Simulation summary

Bi_B–V_N complex in free-standing monolayer h-BN by HSE (remark: the conduction band edge is a weakly bound state; such values missed their lab check) => (+/0) defect level below the bottom of the conduction band 3.91 eV, (0/−) defect level below the bottom of the conduction band 1.88 eV
H_i defect in amorphous In-Ga-Mg oxide, cation ratio In:Ga:Mg = 1:1:1, mean value over the sites by HSE (remark: a learned potential made the glass; not checked against measurements; the RPA puts such levels lower in energy; some of its traps are shallow in r2SCAN, and may ionise in a larger cell) => (+/−) defect level below the bottom of the conduction band -0.27 eV, E_CBM − ε(+1/-1), with any energy-lowering hop made in each charge state -0.31 eV
one Cl atom replacing one O atom in a-InGaZnO4 at a reduced density of 5.53 g/cm³, O site coordinated by two Zn (2.07, 2.17 Å) and two In (2.09, 2.15 Å) in the pristine host by HISS (remark: a learned potential made the glass; not checked against measurements; one site in one model; one of its charges may have a lower form; includes a lasting rearrangement of the glass) => (+/−) defect level below the bottom of the conduction band -0.25 eV
F-doped amorphous Ga-Zn-O (one F_O, Ga:Zn = 5:1), at an O site with original bond lengths of 1.81 and 1.92 Å (Ga–O) and 2.02 Å (Zn–O) by HSE06 (relaxed in HSE06) (remark: a learned potential made the glass; not checked against measurements; one site in one model; the ion has left its site, so it's more like an interstitial near a neutral vacancy) => (+/−) defect level below the bottom of the conduction band -0.35 eV
N-doped amorphous Ga-Zn-O (one N_O, Ga:Zn = 1:2), mean value over the sites by HSE06 (relaxed in HSE06) (remark: a learned potential made the glass; not checked against measurements, and a related check on crystals missed) => (+/0) defect level below the bottom of the conduction band 1.40 eV, (0/−) defect level below the bottom of the conduction band 1.14 eV, (+/−) defect level above the top of the valence band 1.52 eV, (+/0) defect level above the top of the valence band 1.40 eV, (0/−) defect level above the top of the valence band 1.65 eV
an O vacancy in amorphous In-Si oxide (In:Si = 14:1), mean over sites by HSE06 (relaxed in HSE06) (remark: a learned potential made the glass; not checked against measurements; the RPA puts such levels lower in energy; leaves out sites that trap nothing, so probably too deep for the whole film; some of its traps are shallow in r2SCAN, and may ionise in a larger cell) => (2+/0) defect level below the bottom of the conduction band -0.67 eV, E_CBM − ε(+2/0), with any energy-lowering hop made in each charge state -0.71 eV, EC − ε(+2/0), both charge states at one site -0.37 eV